DFT results

When BaSrBi6 in P4/mmm, tetragonal (under uniaxial strain of -3% in the [100] direction, other dimensions fixed) is calculated with DFT (PBEsol), the average nearest-neighbor distance is 3.483 angstrom, the minimum first-shell coordination distance d_min of Sr is 3.476 angstrom and the maximum first-shell Sr–neighbour separation r_max is 3.539 angstrom.
When a sheet of In2SeS is calculated with DFT (PBEsol), the average nearest-neighbor distance is 2.582 angstrom, the vertical distance between the top and bottom atoms is 5.241 angstrom, the a is 3.927 angstrom and the ⟨d⟩ from the In site to its 4 NNs is 2.630 angstrom.
We ran DFT (PBE) on ZrTi3O8 in P1, triclinic (+1% equibiaxial strain in (001), other strain components zero) and found that its average nearest-neighbor distance is 1.930 angstrom, its minimum first-shell coordination distance d_min of O is 1.860 angstrom and its maximum first-shell O–neighbour separation r_max is 2.188 angstrom.
We ran DFT (PBEsol) on RuWO5 in I4mm, tetragonal (+0.75% [100]/[001] shear strain) and found that its average nearest-neighbor distance is 1.846 angstrom, its minimum first-shell coordination distance d_min of W is 1.794 angstrom and its maximum first-shell W–neighbour separation r_max is 1.866 angstrom.
When a sheet of ZrSnN2Cl2 (+1% biaxial strain in its plane) is calculated with DFT (PBEsol), the average nearest-neighbor distance is 2.313 angstrom, the vertical distance between the top and bottom atoms is 6.365 angstrom, the minimum first-shell coordination distance d_min of N is 2.102 angstrom and the maximum first-shell N–neighbour separation r_max is 2.286 angstrom.
When TaW in Cmmm, orthorhombic (under uniaxial strain of -2.25% in the [001] direction, other dimensions fixed) is calculated with DFT (PBE), the average nearest-neighbor distance is 2.753 angstrom, the minimum first-shell coordination distance d_min of Ta is 2.753 angstrom and the maximum first-shell Ta–neighbour separation r_max is 2.819 angstrom.
When Sn3Si2 in Cm, monoclinic (-3% equibiaxial strain in (001), other strain components zero) is calculated with r2SCAN meta-GGA, the average nearest-neighbor distance is 2.484 angstrom, the minimum first-shell coordination distance d_min of Sn is 2.527 angstrom and the maximum first-shell Sn–neighbour separation r_max is 2.797 angstrom.
When a freestanding sheet of HfZrSeS3O2 (biaxially strained in plane by -1%) is calculated with DFT (PBE), the average nearest-neighbor distance is 2.118 angstrom, the vertical distance between the top and bottom atoms is 6.319 angstrom, the minimum first-shell coordination distance d_min of Se is 1.917 angstrom and the maximum first-shell Se–neighbour separation r_max is 1.917 angstrom.
We ran DFT (PBE) on CaCd2P2 in P-3m1, trigonal (using the CaCd2As2 cell parameters) and found that its average nearest-neighbor distance is 2.787 angstrom and its ⟨d⟩ from the P site to its 7 NNs is 2.903 angstrom.
When TiNi15Al4 in P4/mmm, tetragonal (+1.5% equibiaxial strain in (110), other strain components zero) is calculated with DFT (PBEsol), the average nearest-neighbor distance is 2.497 angstrom, the minimum first-shell coordination distance d_min of Al is 2.497 angstrom and the maximum first-shell Al–neighbour separation r_max is 2.535 angstrom.
We ran DFT (PBE) on La2YAlO6 in P4/mmm, tetragonal (using the La2ScAlO6 cell parameters) and found that its average nearest-neighbor distance is 2.062 angstrom and its ⟨d⟩ from the Y site to its 6 NNs is 2.040 angstrom.
We ran DFT (PBEsol) on V6FeAu in Pm-3, cubic (using the V6FeNi cell parameters) and found that its average nearest-neighbor distance is 2.285 angstrom and its ⟨d⟩ from the Au site to its 12 NNs is 2.594 angstrom.